Calculated properties

r²SCAN+rVV10 predicts that Si(111), with one H on each top Si atom, after replacing 5.2 H per nm² by Cl (1.15 nm² cell) has a back bonds broken per computational cell of 0.0.

PBE0-D3(BJ) on r²SCAN+rVV10 geometries predicts that the reaction Ti-O + H2O → Ti-OH + H-O of one molecule with one Ti-O bond in a-SrTiO3 (at one 1.76 Å bond of the attacked TiO5 unit, selected for low transition-state energy, the leaving O bound to 1 Ti and 2 Sr at 96° and 141° from the bond) (remark: a learned potential made the glass; the attacked bond doesn't fully break) has a calculated supercell bandgap at the Γ point in the transition state of 5.56 eV and a calculated band gap E_g of the simulation cell (Γ point, product) of 5.53 eV.